Computed values

Crystal, Space group, Case, Theory, Result
diamond cubic Sn, -, -, LDA, electronic density of states near the Fermi level (within about 0.2 eV) 0.065 states/eV per atom
GaNi2Ti, Fm-3m, same cell size and shape as TiNi2Sn, revTPSS, electronic density of states near the Fermi level (within about 0.2 eV) 0.894 states/eV per atom; mean Fermi velocity ⟨vF⟩ 2.751 10⁵ m/s; largest atomic spin magnetic moment 0.000 μ_B
hexagonal close-packed Y, -, -, r²SCAN, electronic density of states near the Fermi level (within about 0.2 eV) 1.865 states/eV per atom; mean Fermi velocity ⟨vF⟩ 2.800 10⁵ m/s; Drude plasma energy ħω_p averaged over directions 3.894 eV; ωp (basal plane) 3.186 eV; unscreened plasma frequency along c 5.019 eV; ρ × λ (directional average) 10.88 10⁻¹⁶ Ω m²
Si-II, -, -, PW91, electronic density of states near the Fermi level (within about 0.2 eV) 0.358 states/eV per atom; mean Fermi velocity ⟨vF⟩ 12.71 10⁵ m/s; Drude plasma energy ħω_p averaged over directions 10.43 eV; ωp (basal plane) 10.34 eV; unscreened plasma frequency along c 10.62 eV; ρ × λ (directional average) 6.378 10⁻¹⁶ Ω m²
ZnAg2Ge, F-43m, same cell size and shape as Li2ZnGe, BLYP, electronic density of states near the Fermi level (within about 0.2 eV) 0.378 states/eV per atom; mean Fermi velocity ⟨vF⟩ 7.953 10⁵ m/s
β-MoB2, -, -, PBE, electronic density of states near the Fermi level (within about 0.2 eV) 0.309 states/eV per atom
GaNi2Zr, Fm-3m, same cell size and shape as TiNi2Ga, r²SCAN, electronic density of states near the Fermi level (within about 0.2 eV) 0.712 states/eV per atom; mean Fermi velocity ⟨vF⟩ 3.510 10⁵ m/s; largest atomic spin magnetic moment 0.000 μ_B
rutile-type IrO2, -, ε_biax = +0.8% in the (001) plane, PBEsol, electronic density of states near the Fermi level (within about 0.2 eV) 0.479 states/eV per atom; Drude plasma energy ħω_p averaged over directions 3.903 eV; ωp (basal plane) 4.214 eV; unscreened plasma frequency along c 3.189 eV; ρ × λ (directional average) 11.98 10⁻¹⁶ Ω m²; basal-plane resistivity scaling figure of merit (ρ0λ) 10.71 10⁻¹⁶ Ω m²
PdAu5, R32, -, LDA (VWN), electronic density of states near the Fermi level (within about 0.2 eV) 0.321 states/eV per atom
Pt2Cu, P-3m1, -, r²SCAN, electronic density of states near the Fermi level (within about 0.2 eV) 0.918 states/eV per atom; mean Fermi velocity ⟨vF⟩ 4.899 10⁵ m/s
NbTa2TiN4, I-4m2, -, r2SCAN+SOC, electronic density of states near the Fermi level (within about 0.2 eV) 0.447 states/eV per atom
hexagonal Ag2O, P-3m1, same cell size and shape as Ag2F, RPBE, electronic density of states near the Fermi level (within about 0.2 eV) 0.867 states/eV per atom; mean Fermi velocity ⟨vF⟩ 2.386 10⁵ m/s